First-principles data

When an epsilon-InAu₃(100) slab (7.1 Å thick film) is calculated with PET-OMAD-S (machine-learned potential), the specific surface energy is 0.80 J/m2.

We ran DFT (PBE) on the (101) surface of Pb4SiGe (P4/mmm) (8.3 Å film) and found that its specific surface energy is 0.34 J/m2.